{"compound": "methylated a-SiO2 representing SiOCH, with surface densities of 2.8 nm⁻² for Si-CH3 and 1.4 nm⁻² for OH", "system": "pentanenitrile adsorbed, 1.45 nm² cell", "method": "transition-state theory on r²SCAN+rVV10", "remark": "not checked against measurements; one patch of a glass that a learned potential made; the slab may have a lower form", "activation energy for molecular desorption from the Arrhenius equation at 250 °C [eV]": 0.79, "log10 of the prefactor of molecular desorption in s⁻¹ at 250 °C": 17.6, "log10 of the rate coefficient for molecular desorption in s⁻¹ at 150 °C": 8.1, "log10 of the rate coefficient for molecular desorption in s⁻¹ at 250 °C": 10.0, "log10 of the rate coefficient for molecular desorption in s⁻¹ at 350 °C": 11.2, "log10 of the rate coefficient for molecular desorption in s⁻¹ at 450 °C": 12.0}
{"compound": "amorphous Al2O3 with 7.2 OH per nm²", "system": "MoO2Cl2 adsorbed on a full inhibitor layer of 1,3-diisopropylimidazol-2-ylidene (bound by IiPr → IiPr*; 0.9 per nm²), 1.11 nm² cell", "method": "transition-state theory on r²SCAN+rVV10", "remark": "not checked against measurements; one patch of a glass that a learned potential made; the slab has a lower form; with estimated vibrations", "activation energy for molecular desorption from the Arrhenius equation at 400 °C [eV]": 1.75, "log10 of the prefactor of molecular desorption in s⁻¹ at 400 °C": 17.4, "log10 of the rate coefficient for molecular desorption in s⁻¹ at 250 °C": 0.5, "log10 of the rate coefficient for molecular desorption in s⁻¹ at 400 °C": 4.3, "log10 of the rate coefficient for molecular desorption in s⁻¹ at 550 °C": 6.7}
{"compound": "amorphous Si3N4, surface groups: 4.3 NH2/nm² + 4.3 NH/nm²", "system": "tricarbonyl(trimethylenemethane)ruthenium adsorbed on a full inhibitor layer of CF3COOH (bound by CF3COOH + NH2* → C2O2F3* + NH3; 3.4 per nm²), 1.16 nm² cell", "method": "transition-state theory on r²SCAN+rVV10", "remark": "not checked against measurements; one patch of a glass that a learned potential made; the slab has a lower form; with estimated vibrations", "activation energy for molecular desorption from the Arrhenius equation at 250 °C [eV]": 0.49, "log10 of the prefactor of molecular desorption in s⁻¹ at 250 °C": 17.6, "log10 of the rate coefficient for molecular desorption in s⁻¹ at 150 °C": 11.6, "log10 of the rate coefficient for molecular desorption in s⁻¹ at 250 °C": 12.8}
{"compound": "clean (110) facet of W", "system": "thiophene adsorbed, 1.13 nm² cell", "method": "transition-state theory on rev-vdW-DF2//r²SCAN+rVV10", "remark": "this method missed its lab check on desorption", "activation energy for molecular desorption from the Arrhenius equation at 250 °C [eV]": 2.69, "log10 of the rate coefficient for molecular desorption in s⁻¹ at 150 °C": -13.9, "log10 of the rate coefficient for molecular desorption in s⁻¹ at 250 °C": -7.8, "log10 of the rate coefficient for molecular desorption in s⁻¹ at 350 °C": -3.6, "log10 of the rate coefficient for molecular desorption in s⁻¹ at 450 °C": -0.7}